Calculated properties

Mg2CdS3 (Fdd2) by a photodiode's simulation (drift-diffusion, with HSE06's gap and AMSET on r2SCAN's bands) (remark: for evenly absorbed light, since the calculation absorbs none) -> photodetector bandwidth 7.57 GHz, photocurrent density at saturation 2290.5 A/cm²
CeTeO5 (C2/c) by a photodiode's simulation (drift-diffusion, with HSE06's gap and AMSET on r2SCAN's bands) -> photodetector bandwidth 0.69 GHz, bandwidth-efficiency product 0.69 GHz, photocurrent density at saturation 86.6 A/cm², quantum efficiency under 248 nm illumination 100 %